First-principles data

Q: What does HSE06-D3(BJ)//r2SCAN+rVV10 give for the reaction C2H5O* + H2O → EtOH + OH* at a full inhibitor layer of ethanol (bound by EtOH + OH* → C2H5O* + H2O; 5.9 per nm²) on a-HfO₂ (6.7 OH/nm²) (cell footprint 1.19 nm²) (remark: r2SCAN+rVV10 missed its lab check on layers' densities and losses; one patch of a glass that a learned potential made; the reference surface relaxed to a lower form)?
A: The activation barrier relative to the adsorbed state is 0.75 eV, the transition-state energy relative to the separated reactants is -0.23 eV, the reaction energy from the separated reactants to the adsorbed products is -0.38 eV, the net reaction energy with reactants and products at infinite separation is 0.21 eV and the energy required to desorb the gaseous product is 0.58 eV.

Task: estimate the r2SCAN+rVV10 result for an unsupported (010) thin film of brookite-phase TiO₂ with 6 cation layers (indices based on a 9.2 × 5.4 × 5.1 Å unit cell, bare surfaces) (remark: not checked against measurements; these methods wrongly put other TiO2 phases below rutile).
Answer: relative energy E_rel (bulk P42/mnm rutile = 0) 297.4 meV per cation and energy of the bulk counterpart above bulk rutile (P42/mnm) -15.8 meV per cation

Task: estimate the r2SCAN ΔSCF result for the nearest metal to an H on metal at an O vacancy holding two H (charge 0) in amorphous InGaZnO_x (In/Ga/Zn molar ratio 10/1/1) (remark: not checked against measurements; a learned potential made the glass).
Answer: mean shift in In 3d core-electron binding energy (ΔCEBE) across 7 sites where the atom is indium, measured from that element's average in the defect-free film 0.03 eV, lower end of the range of In 3d binding-energy shifts ΔEb at 7 In sites (zero at the In mean of the film without defects) -0.23 eV, maximum ΔEB(In 3d) over 7 In-occupied sites, referenced to the mean for In in the defect-free film 0.30 eV and In 3d XPS BE shift variability between sites where the probed atom is In (1 SD, n = 7) 0.23 eV

Q: What does harmonic transition-state theory on optB88-vdW//rev-vdW-DF2 give for the reaction Ru(acac)(CO)* → Ru(acac)* + CO* on Ru(10-11) (acac: acetylacetonate) (remark: the same calculation in rev-vdW-DF2 missed its lab check on barriers; close to its periodic image, so may depend on the cell's size)?
A: The log10 kb (s⁻¹ per site, unit coverages) at 300 °C is 8.4.

Q: What does HSE06 on r2SCAN geometries give for an In atom (neighbours O at 2.05, 2.12, 2.18 and 2.19 Å; H at 1.72 Å; nearest metal In at 3.02 Å; 1.72 Å from the defect) at an O vacancy holding one H (charge 0; as H on metal; the missing O was bonded to 3 In and 1 Ga; nearest metals Ga at 1.6 Å, In at 2.3 Å, In at 2.5 Å, In at 3.6 Å and Ga at 3.8 Å) in amorphous InGaZnO_x (In/Ga/Zn molar ratio 3/1/1) (remark: a learned potential made the glass; it may ionize in a larger cell; this form is never the stable one in HSE06)?
A: The s-orbital spin population in the atom's PAW sphere is -0.004 electrons, the np↑ − np↓ within the atomic PAW sphere is 0.003 electrons and the nd↑ − nd↓ in the atom's PAW sphere is 0.008 electrons.

Q: What does r²SCAN give for an O vacancy (charge +1; the missing O was bonded to 3 In and 1 Zn; nearest metals Zn at 1.8 Å, In at 2.0 Å, In at 2.3 Å, In at 2.5 Å and Ga at 3.6 Å) in amorphous InGaZnO4 (remark: not checked against measurements; a learned potential made the glass; this form is never the stable one in HSE06)?
A: The standard deviation σ of the entire In, Ga and H hyperfine pattern in ESR is 113.5 mT, the overall ESR hyperfine broadening from In, Ga and H nuclei (standard deviation σ, single dominant nucleus excluded) is 33.0 mT and the unpaired-spin participation ratio relative to the cell size (about 170 atoms) is 0.071.

Q: What does r2SCAN+rVV10 give for bixbyite-type In₂O₃(111) with 3.4 HBr per nm² adsorbed on the clean surface (simulation cell with a 1.78 nm² cross-section parallel to the surface) (remark: from a provisional projection)?
A: The arithmetic mean of the H-O ICOHP over added H atoms bonded to 1 O is -8.86 eV and the ICOBI-derived mean bond order of H–O bonds formed by added H having 1 O in the first coordination shell is 0.74.

Q: What does r2SCAN on r2SCAN+rVV10 geometries give for one N2 molecule in amorphous SiO₂ (low density) (closest guest–host pair N···O at 2.79 Å, in one cell's bottleneck, bounded by a ring of 9 Si plus 9 O and centred 2.59 Å from the nearest atom of the glass without the guest) (remark: not checked against measurements; the glass is a bond-switching model; one of the path's saddles is unconfirmed, so the barrier may be too low)?
A: The permeation energy barrier ΔE_perm (top of the easiest pathway through the glass, with the free gas as zero) is 0.16 eV and the energy barrier for diffusion along the easiest path through the glass (highest point minus lowest-energy site) is 0.24 eV.

Q: What does one-shot HSE06 on r2SCAN+rVV10 orbitals and geometries give for a free-standing (100) slab of monoclinic (P21/c) Hf₀.₅Zr₀.₅O₂ with 6 cation layers (alternately stacked Hf and Zr planes, 2 F replacing one O at a coverage of 1 substitution(s) per 27 Å² cell on each face) (remark: not checked against measurements)?
A: The specific surface energy (mean of both faces, relative to the crystal and free HF and H2O at 0 K) is 0.36 J/m², the energy above the monoclinic bulk (space group P21/c), with HF and H₂O referenced to the free molecules at 0 K is 102.0 meV per cation, the energy of the exchange reaction between the bare film and HF, evolving H₂O, per O replaced by 2 F (negative if exothermic) is -2.330 eV and the ΔIP vs. bare film (bulk VBM reference, mean of both surfaces) is 1.21 eV.

Task: estimate the r²SCAN result for an O atom (bonded to 1 In and 2 Ga at 1.82 to 2.15 Å) in amorphous In-Ga-Zn oxide (In:Ga:Zn = 1:3:2) (defect-free, quenched sample 7) (remark: such values missed their lab check; a learned potential made the glass).
Answer: ¹⁷O C_Q 5.65 MHz and η (EFG) 0.32

Task: estimate the r²SCAN result for Ni on Si's site in diamond cubic Si [Fd-3m] (net spin 0 μB at charge 0 and 1 μB at charge -1) (remark: the spin is unsure; other motions may carry the capture; the carrier changes its orbital on the way; such barriers missed their lab check, and real ones can be far lower).
Answer: Marcus activation energy for hole capture by the defect in charge state -1 0.29 eV

Task: estimate the r2SCAN+rVV10 result for a C atom (in C7H12HfNO; bonded to 3 H and N; one of 2 alike) of the adsorbed product of the step O-Hf(C5H5)(NMe2)2* + H2O → O-Hf(C5H5)(NMe2)(OH)* + HNMe2 (earlier: HfCp(NMe2)3 binds at O-H and loses NMe2 as HNMe2) on hydroxylated (1̄11) face of monoclinic-phase ZrO₂ bearing 4.5 bridging OH groups per square nanometer (areal coverage of 0.75 per square nanometer) (remark: the product may have lower forms).
Answer: d_min(C–H) 1.09 Å, maximum bond distance r_max(C–H) 1.10 Å, interatomic distance between bonded C and N atoms 1.47 Å and height relative to the topmost heavy atom of the surface before adsorption 1.9 Å

Q: What does ωB97M-V//ωB97X-D3(BJ) give for gas-phase dissociative attachment (e + BH(PH₃) → PH₃ + BH⁻) (remark: not checked against measurements)?
A: The Eth (thermochemical, 0 K) is 0.59 eV.

Q: What does B2GP-PLYP-D3(BJ)//ωB97X-D3(BJ) give for the gas-phase ion-pair formation e⁻ + AlCl2(OEt) → AlCl(OEt)⁺ + Cl⁻ + e⁻ (remark: not checked against measurements)?
A: The Eth (thermochemical, 0 K) is 8.70 eV.

Q: What does RPBE on r2SCAN geometries give for slip by 1/2[1-10] on (111) in Al3Sc [Pm-3m] (between atomic planes 2.36 Å apart) (remark: not checked against measurements)?
A: The unstable stacking-fault energy, also relaxed sideways is 593 mJ/m².

Task: estimate the r2SCAN+rVV10 result for the reaction WCl5 → WCl4* + Cl* at a full inhibitor layer of butanethiol (bound by BuSH → C4H9* + S* + ½ H2; 2.7 per nm²) on bare W(110) slab (cell footprint 1.48 nm²) (remark: not checked against measurements; the inhibitors move aside, over an unknown barrier).
Answer: reaction energy from the separated reactants to the adsorbed products -2.60 eV

Task: estimate the ωB97X-D3(BJ) result for gaseous ZnCpEt⁻ (doublet, rearranged, anion of: (cyclopentadienyl)(ethyl)zinc) (remark: the ion is at best metastable).
Answer: zero-point energy correction 3.971 eV

Task: estimate the RPBE//rev-vdW-DF2 result for the surface reaction H₂(ads) + Cl(ads) → HCl(ads) + H(ads) on Rh(111) bearing 4.0 preadsorbed Cl per nm² (1.01 nm² of surface per periodic cell) (remark: a stray imaginary mode, so a lower structure may lie near; DFT didn't follow the whole path; the clean surface's value is doubtful; it binds differently on the clean surface; the top lies below the separated reactants or products).
Answer: ΔΔE_TS (covered − clean, each vs. gas phase) -0.35 eV

Q: What does ωB97M-V/C-PCM//B3LYP-D4 give for Si nitride Si-N bond cleavage by HF₂⁻ (Si(NH₂)₂F-NHSiH₃ cluster, aqueous phase) (with 4 extra explicit water molecules and 1 M etchant, via an associative route) (remark: this method missed its lab check)?
A: The Gibbs free energy of association of the separated reactants into the reactant complex at 25 °C is 35.5 kJ/mol, the Gibbs free energy difference ΔG at 25 °C of transition state 1 (Si-F formation accompanied by H transfer) with respect to the sum of the isolated reactants is 44.3 kJ/mol, the ΔG(INT1, adduct) at 25 °C relative to separated reactants is 14.0 kJ/mol, the Gibbs free energy of the second transition state (H transfer) relative to the separated reactants at 25 °C is 18.7 kJ/mol, the ΔG(IM2) relative to isolated reactants (adduct, T = 25 °C) is -17.5 kJ/mol and the Gibbs free energy of TS3 (Si-F bond formation) relative to the separated reactants at 25 °C is 25.3 kJ/mol.

Q: What does HSE06-D3(BJ)//r2SCAN+rVV10 give for bis(ethylcyclopentadienyl)ruthenium adsorbed on a full inhibitor layer of (dimethylamino)trimethylsilane (bound by SiMe3(NMe2) + H* → SiC3H9* + C2H7N; 2.7 per nm²), less one molecule per cell, on amorphous WO₃ with 4.1 OH/nm² (model of the native oxide on W) (cell footprint 1.46 nm²) (remark: not checked against measurements; one patch of a glass that a learned potential made)?
A: The energy of molecular adsorption, with negative values meaning bound is -1.02 eV.

Task: estimate the r²SCAN result for interstitial B in the Σ5 (310)[001] symmetric tilt GB of CaF2-structured CoSi₂ (lowest-energy interstitial site, one solute atom per 0.89 nm²) (remark: not checked against measurements).
Answer: E_seg relative to a bulk CoSi₂ interstitial site (negative = bound) -2.69 eV

Q: What does r2SCAN+rVV10 give for a 5-atom W cluster on fluorinated α-Al2O3(0001), with 15.3 bridging F per nm² (remark: this method missed its lab check; reactions weren't searched for, so a lower one may exist)?
A: The energy of the surface-bond-breaking configuration relative to the lowest-energy intact configuration is -1.22 eV.

Task: estimate the rev-vdW-DF2 result for SiClF₂* on Si-terminated Mo₅Si₃(110) (remark: this method missed its lab check).
Answer: formation energy ΔEf with respect to gaseous HF, SiH₄, HCl and H₂ -4.30 eV

Q: What does transition-state theory on r2SCAN+rVV10 give for bis(cyclopentadienyl)dihydridomolybdenum adsorbed on a full inhibitor layer of acetic acid (bound by AcOH → C2H3O2* + ½ H2; 5.6 per nm²), less one molecule per cell, on pristine TiN(100) (cell footprint 1.78 nm²) (remark: not checked against measurements; with estimated vibrations)?
A: The Arrhenius activation energy for molecular desorption (250 °C) is 1.09 eV, the log10 of the pre-exponential factor for molecular desorption in s⁻¹ at 250 °C is 17.0, the common logarithm of k_des in s⁻¹ for the molecularly adsorbed species leaving intact at 150 °C is 4.1, the common logarithm of k_des in s⁻¹ for the molecularly adsorbed species leaving intact at 250 °C is 6.6 and the common logarithm of k_des in s⁻¹ for the molecularly adsorbed species leaving intact at 350 °C is 8.2.

Q: What does PBEsol + Boltzmann transport with a constant mean free path give for NaBi [P4/mmm] (r2SCAN structure) (remark: the same calculation in r2SCAN missed its lab check; without dispersion, so weakly bound layers or chains may lie too far apart; the lattice has imaginary phonons at 295 K in one or more functionals; so anisotropic that a polycrystal's value can lie far from the mean)?
A: The apparent carrier density 1/(e·abs(⟨RH⟩)) at 295 K is 3.63 ×10²² cm⁻³ and the Hall mobility μH at 295 K per nanometer of mean free path is 1.36 cm²/(V s).

Q: What does r²SCAN give for a Ga atom (bonded to 5 O; 2.84 Å from the defect) at interstitial H (charge +1; as a hydroxyl; nearest metals In at 2.5 Å, In at 2.7 Å, In at 2.7 Å, Ga at 2.8 Å and Ga at 2.9 Å) in amorphous indium-gallium oxide (3:1 In:Ga) (remark: such values missed their lab check; a learned potential made the glass; includes a lasting rearrangement of the glass)?
A: The nuclear quadrupole coupling constant C_Q of ⁷¹Ga is 11.9 MHz and the η (EFG) is 0.16.

Q: What does r2SCAN+rVV10 give for polar orthorhombic (Pca21) Hf₀.₅Zr₀.₅O₂ with Er on 6.25% of the cation sites and compensating vacancies on 1.56% of the O sites (relaxed lattice parameters and positions (zero stress), one Hf₁₅Zr₁₅Er₂O₆₃ SQS, no configurational averaging)?
A: The mean static dielectric constant at fixed strain is 22.8, the clamped static relative permittivity along a (long axis) is 19.8, the ε22^S (static) is 24.0 and the static dielectric constant along the polar c axis at fixed strain is 24.5.

Task: estimate the r²SCAN result for an extra Cu atom in organosilicate glass (SiCOH) with two methyl groups to three Si (charge +2, mean over cells' lowest sites) (remark: this method missed its lab check; the glass is a bond-switching model).
Answer: first-neighbour distance of the Cu atom 1.94 Å

Task: estimate the LDA result for wurtzite-type AlN with yttrium on 16.7% of the cation sites, segregated to every second (0001) plane (Al₄₀Y₈N₄₈ supercell, cell shape and volume relaxed to zero stress) (remark: not checked against measurements).
Answer: a-axis lattice constant 3.204 Å and unit-cell dimension along the c axis 5.057 Å

Q: What does r2SCAN + T-matrix and Boltzmann transport give for P on N's site in BN [F-43m] (neutral, 1e20 defects/cm³, 300 K, relaxation-time approximation) (remark: this method missed its lab check)?
A: The ν at 50% cumulative κL is 7.8 THz and the mean free path below which phonons carry 50% of the heat is 390 nm.

Q: What does HSE give for aluminum in an interstitial position in beta-Si₃N₄?
A: The nearest-neighbor Al-N distance (charge state +3) is 2.25 Å, the nearest-neighbor Al-N distance (charge state +2) is 2.13 Å, the nearest-neighbor Al-N distance (charge state +1) is 1.74 Å, the nearest-neighbor Al-N distance (charge state -3) is 1.84 Å, the nearest-neighbor Al-N distance (charge state -4) is 1.84 Å and the nearest-neighbor Al-N distance (charge state -5) is 1.88 Å.

Q: What does harmonic transition-state theory on rev-vdW-DF2 give for the surface reaction CH₃CCHCCH₂* → CH₂CCHCCH₂* + H* on the Si-terminated PtSi(011) surface (axes b < a < c) (remark: this method missed its lab check on barriers)?
A: The log10 of the forward rate coefficient in s⁻¹ at 200 °C is -3.1, the log10 of the forward rate coefficient in s⁻¹ at 300 °C is -0.3, the log10 of the forward rate coefficient in s⁻¹ at 400 °C is 1.6 and the log10 kb (s⁻¹ per site, unit coverages) at 300 °C is 4.2.